## a-Si₃N₄ with 4.3 NH₂/nm² and 4.3 NH/nm², reaction N-H* + Hf(MeCp)2Me2 → N-Hf(MeCp)2Me* + CH4 (Hf(MeCp)2Me2 = dimethylbis(methylcyclopentadienyl)hafnium) at a full inhibitor layer of acetylacetone (enol) (bound by Hacac + NH2* → C5H7O2* + NH3; 3.4 per nm²), less one molecule per cell,, cell footprint 1.16 nm², gas pressure set to 10 Pa
transition-state theory on rev-vdW-DF2//r2SCAN+rVV10 results
remark: not checked against measurements; a spectator ligand has slipped on or left its metal; its edge-sharing tetrahedra may be unusually reactive; one patch of a glass that a learned potential made; the slab has a lower form; with estimated vibrations
log10 of the net rate per site in s⁻¹, ignoring competing reactions (150 °C): -24.0
log10 of the net rate per site in s⁻¹, ignoring competing reactions (250 °C): -20.0
log10 of the net rate per site in s⁻¹, ignoring competing reactions (350 °C): -17.3

## bare W(110) slab, reaction [CHO2]* + Hf(NMe2)4 → NMe2* + [CHO2]Hf(NMe2)3* (Hf(NMe2)4 = tetrakis(dimethylamido)hafnium) at a full inhibitor layer of HCOOH (bound by HCOOH → CHO2* + ½ H2; 7.4 per nm²), cell footprint 1.48 nm², gas pressure set to 10 Pa
transition-state theory on r2SCAN+rVV10 results
remark: not checked against measurements; from a constrained structure, not a true saddle; the final products' energy is unknown; with estimated vibrations
log10 of the net rate per site in s⁻¹, ignoring competing reactions (150 °C): -52.1
log10 of the net rate per site in s⁻¹, ignoring competing reactions (250 °C): -43.5
log10 of the net rate per site in s⁻¹, ignoring competing reactions (350 °C): -37.6

## amorphous SiO₂ film surface with an areal OH density of 4.1/nm², reaction [C2H3O2]* + CoCp2 → C5H5* + [C2H3O2]Co(C5H5) (CoCp2 = bis(cyclopentadienyl)cobalt) at a full inhibitor layer of acetic acid (bound by AcOH + OH* → C2H3O2* + H2O; 3.4 per nm²), cell footprint 1.45 nm², gas pressure set to 10 Pa
transition-state theory on r2SCAN+rVV10 results
remark: not checked against measurements; a higher saddle may lie on the way; from a constrained structure, not a true saddle; one patch of a glass that a learned potential made; the slab has a lower form; with estimated vibrations
log10 of the net rate per site in s⁻¹, ignoring competing reactions (150 °C): -13.0
log10 of the net rate per site in s⁻¹, ignoring competing reactions (250 °C): -10.8
log10 of the net rate per site in s⁻¹, ignoring competing reactions (350 °C): -9.2

## Ru(0001), with a full layer of H in fcc hollows, reaction aniline → NHPh* + H* (by N-H scission), 1.01 nm² cell, gas at 10 Pa
transition-state theory on optB88-vdW//r2SCAN+rVV10 results
remark: r2SCAN+rVV10 missed its lab check on sticking probabilities; assumes that the H is carried off
log10 of the net rate per site in s⁻¹, ignoring competing reactions (150 °C): -13.7
log10 of the net rate per site in s⁻¹, ignoring competing reactions (250 °C): -11.1
log10 of the net rate per site in s⁻¹, ignoring competing reactions (350 °C): -9.4
log10 of the net rate per site in s⁻¹, ignoring competing reactions (450 °C): -8.1

## amorphous Ta2O5 with 4.7 OH per nm², carrying the product of O-H* + Ru(dmbd)(CO)3 → O-Ru(CO)3(dmbd·H)*, reaction Ru(CO)3(dmbd·H)* + H2 → RuH(CO)3* + dmbd·H2, cell footprint 1.27 nm², gas pressure set to 10 Pa
transition-state theory on ωB97M-V//r2SCAN+rVV10 results
remark: not checked against measurements; a higher saddle may lie on the way; one patch of a glass that a learned potential made; the precursor's own reaction is doubtful; the slab has a lower form
log10 of the net rate per site in s⁻¹, ignoring competing reactions (150 °C): -5.0
log10 of the net rate per site in s⁻¹, ignoring competing reactions (250 °C): -3.5
log10 of the net rate per site in s⁻¹, ignoring competing reactions (350 °C): -2.4
log10 of the net rate per site in s⁻¹, ignoring competing reactions (450 °C): -1.7

## amorphous Al₂O₃ film surface with an areal OH density of 7.2/nm², reaction O-H* + Si3H8 → O-SiH2(SiH3)* + SiH4, cell footprint 1.11 nm², gas pressure set to 10 Pa
transition-state theory on HSE06-D3(BJ)//r2SCAN+rVV10 results
remark: r2SCAN+rVV10 missed its lab check on sticking probabilities; a higher saddle may lie on the way; includes a surface proton's move; one patch of a glass that a learned potential made; other bonds change too; the slab has a lower form; with estimated vibrations
log10 of the net rate per site in s⁻¹, ignoring competing reactions (150 °C): -2.2
log10 of the net rate per site in s⁻¹, ignoring competing reactions (250 °C): -2.0
log10 of the net rate per site in s⁻¹, ignoring competing reactions (350 °C): -1.9
log10 of the net rate per site in s⁻¹, ignoring competing reactions (450 °C): -1.9

## amorphous WO₃ with an OH density of 4.1 nm⁻², as a model of native W oxide, reaction O-H* + HfCpCl3 → O-HfCl3* + CpH (HfCpCl3 = trichloro(cyclopentadienyl)hafnium), cell footprint 1.46 nm², gas pressure set to 10 Pa
transition-state theory on optB88-vdW//r2SCAN+rVV10 results
remark: r2SCAN+rVV10 missed its lab check on sticking probabilities; one patch of a glass that a learned potential made; with estimated vibrations
log10 of the net rate per site in s⁻¹, ignoring competing reactions (150 °C): 2.3
log10 of the net rate per site in s⁻¹, ignoring competing reactions (250 °C): 1.7
log10 of the net rate per site in s⁻¹, ignoring competing reactions (350 °C): 1.0
log10 of the net rate per site in s⁻¹, ignoring competing reactions (450 °C): 0.6

## bare Mo(110), reaction MoCl5 → MoCl4* + Cl* at a full inhibitor layer of 1,3-dimethylimidazol-2-ylidene (bound by IMe → C5H7N2* + ½ H2; 2.6 per nm²), less one molecule per cell,, 1.54 nm² cell, gas at 10 Pa
transition-state theory on optB88-vdW//r2SCAN+rVV10 results
remark: not checked against measurements; the product can fall back, so it assumes a further step that takes 1 s; with estimated vibrations
log10 of the net rate per site in s⁻¹, ignoring competing reactions (250 °C): 1.1
log10 of the net rate per site in s⁻¹, ignoring competing reactions (400 °C): 0.9
log10 of the net rate per site in s⁻¹, ignoring competing reactions (550 °C): 0.7